1. epsilon-Ti2N (P42/mnm), (101) surface: DFT-r2SCAN work function φ 3.0 eV
2. CuGaTeS (I212121): DFT-r2SCAN average volume per atom 23 Å³/atom
3. K2Zn3SiAs4 (C222), temperature: 300, grain: 50, mass of: K, mass: 4.0: Boltzmann equation in r2SCAN, with K's mass set to 4 r2SCAN Boltzmann-transport lattice thermal conductivity κ_lat at 300 K, averaged over x, y and z, with the mass of one element artificially changed 2.16 W/m-K, r2SCAN Boltzmann-transport lattice thermal conductivity κ_l along the best-conducting direction at 300 K after mass substitution on one element 2.74 W/m-K, lattice thermal conductivity along the least conductive direction at 300 K (BTE, r2SCAN, one element's atomic mass modified) 1.02 W/m-K, ratio of κ_ph along the most conductive direction to that along the least conductive at 300 K with one element assigned a different mass (Boltzmann transport, r²SCAN meta-GGA) 2.69, direction-averaged κ_L at 300 K without isotope scattering (r2SCAN phonon BTE, modified atomic mass for one element) 2.16 W/m-K, mean relative phonon linewidth at 300 K (BTE, r2SCAN, one element's mass changed) 4.46 %
4. YAl3Ge3 (P63/mmc), (0001) surface: DFT-r2SCAN surface energy per unit area 0.6 J/m^2